Computed values

| Formula | Space group | Method | Result |
|---|---|---|---|
| Y2Au3Zn4Ga | P-4m2 | r2SCAN | states at the Fermi level per eV per atom of its element (Y 4d) 0.89; states at the Fermi level per eV per atom of its element (Au 5d) 0.083; states at the Fermi level per eV per atom of its element (Zn 3d) 0.010; states at the Fermi level per eV per atom of its element (Ga 4s) 0.042; states at the Fermi level per eV per atom of its element (Ga 4p) 0.50 |
| Mg₂Ga₂Al | P4/mbm | r2SCAN | states at the Fermi level per eV per atom of its element (Ga 4s) 0.078; states at the Fermi level per eV per atom of its element (Ga 4p) 0.44; states at the Fermi level per eV per atom of its element (Al 3p) 0.36 |
| Cu5ZnAl4 | P4/mmm | r2SCAN | states at the Fermi level per eV per atom of its element (Cu 3d) 0.057; states at the Fermi level per eV per atom of its element (Zn 3d) 0.006; states at the Fermi level per eV per atom of its element (Al 3p) 0.17 |
| MgPt₃In₅ | C2/c | r2SCAN | states at the Fermi level per eV per atom of its element (Pt 5d) 0.23; states at the Fermi level per eV per atom of its element (In 5s) 0.079; states at the Fermi level per eV per atom of its element (In 5p) 0.45 |